First-principles data

Compound	Symmetry	System	Method	Remark	Result
Ca<sub>6</sub>PdAu<sub>5</sub>	Cmmm, No. 65	(010) slab, 7.5-Å-thick slab	r²SCAN+SOC	doubtful	mean density of states in a window of roughly ±0.2 eV centred on E<sub>F</sub> 0.527 states/eV per atom
A15 triniobium aluminide	Pm-3n, No. 223	point defect Ir<sub>Nb</sub>, site fraction 1/24	r²SCAN+SOC	-	mean density of states in a window of roughly ±0.4 eV centred on E<sub>F</sub> 1.056 states/eV per atom
MoFeIr<sub>6</sub>	P4/mmm, No. 123	-	DFT-PBEsol	not the ground state	mean density of states in a window of roughly ±0.4 eV centred on E<sub>F</sub> 0.873 states/eV per atom; spin polarisation in the vicinity of the Fermi level 0.73 %; largest local magnetic moment (spin contribution) 2.790 μ_B
Ti<sub>3</sub>Co<sub>2</sub>Pd<sub>2</sub>As<sub>4</sub>	Pm, No. 6	point defect V<sub>As</sub><sup>0</sup> (next to 3 Co, 1 Pd and 4 Ti), 33-site supercell, all Δμ = 0 relative to the elemental phases	DFT-PBEsol	-	energy of formation 3.94 eV
zirconium triselenide (ZrSe<sub>3</sub>)	P2<sub>1</sub>/m, No. 11	point defect Cu<sub>Zr</sub>, site fraction 1/8	r²SCAN+rVV10	-	a 5.454 Å; b-axis length 3.756 Å; length of lattice vector c 9.510 Å; average bond length at the dopant site (8 nearest neighbors) 2.855 Å; relative change in mean atomic volume 0.194 %
Sc<sub>4</sub>PtAu<sub>3</sub>	Pmmm, No. 47	point defect V<sub>Pt</sub><sup>0</sup>, 32-atom simulation cell	DFT-r2SCAN	-	mean density of states in a window of roughly ±0.4 eV centred on E<sub>F</sub> 0.676 states/eV per atom
Na<sub>2</sub>CdGeO<sub>4</sub>	I-4, No. 82	point defect V<sub>Ge</sub><sup>0</sup>, 40-site supercell, all Δμ = 0 relative to the elemental phases	DFT-r2SCAN	-	energy of formation 11.51 eV
Ca<sub>2</sub>BiSb	R3m, No. 160	-	DFT-PBEsol	-	Θ<sub>D</sub> (elastic) 175.0 K
ScAlGe	P4/nmm	(100) surface, 11.6 Å film	HISS	-	mean density of states in a window of roughly ±0.2 eV centred on E<sub>F</sub> 0.434 states/eV per atom
Li<sub>2</sub>MnTeO<sub>6</sub>	C2, No. 5	(100) slab, 7.1-Å-thick slab	DFT-HSE06	-	avg. NN distance r<sub>NN</sub> 1.850 Å; film thickness (nucleus to nucleus) 6.958 Å; minimum interatomic distance 1.634 Å
PtNi5Al6	Cmmm	(010) surface, 18.5 Å film	r²SCAN+rVV10	-	E<sub>surf</sub> 1.99 J/m2
Rh<sub>5</sub>Ni<sub>4</sub>	I4/mmm, No. 139	(101) slab, 9.9-Å-thick slab	DFT-r2SCAN	-	mean density of states in a window of roughly ±0.2 eV centred on E<sub>F</sub> 1.277 states/eV per atom; spin polarisation in the vicinity of the Fermi level -34.46 %; largest local magnetic moment (spin contribution) 1.044 μ_B